HSE06 on r2SCAN geometries run on β-Si3N4(0001) surface with 6.0 NH2/nm² and 6.0 NH/nm², recoil ejection of NH2 from the surface, center-of-mass impulse on NH2 along the outward normal, with its N atom 0.86 Å below the highest atom and 1 N-Si bond to the substrate, cell area 1.50 nm², T = 0 K (remark: not checked against measurements) finished: energy to remove a neutral NH2 fragment to infinity without any relaxation = 4.82 eV
r2SCAN on r2SCAN+rVV10 geometries run on bare W(110), C atom (bonded to O and 2 C, and to 2 W of the surface) of intact adsorbed acetylacetone (enol), coverage 0.88 per nm² finished: Q_Bader of C (ground state) = 0.10 e, atoms-in-molecules (AIM) charge on C with the core vacancy present and its charge counted = -0.72 e, number of electrons gained by the adsorbate on core-hole formation from Bader analysis, which overestimates the charge transfer = 0.78